AgTaCl7 in P21/m | r²SCAN+rVV10 | volume per atom 26 Å3/atom
titanium tetrafluoride in I-4 | r2SCAN | volume per atom 15 Å3/atom
La3Pd4Si4 in Immm | r2SCAN | volume per atom 21 Å3/atom
NbBeSi in P4/nmm | r2SCAN | volume per atom 13 Å3/atom
Y2Os2Al2B in I4/mmm | r2SCAN | volume per atom 19 Å3/atom
CaLaF5 in I41md | r2SCAN | volume per atom 13 Å3/atom
La2GeBr2 in R-3m | vdW-DF-cx | volume per atom 33 Å3/atom
Ti2VH6 in P-3m1 | PBE | volume per atom 7 Å3/atom
Rb2Cd(CO3)2 in R-3m | r2SCAN | volume per atom 14 Å3/atom
MnGeO2(OH)2 in Fdd2 | r²SCAN+U | volume per atom 8 Å3/atom
Li2ZnF4 in Imma | r2SCAN | volume per atom 10 Å3/atom
Ca4FeO5 in C2/m | r²SCAN+U+rVV10 | volume per atom 13 Å3/atom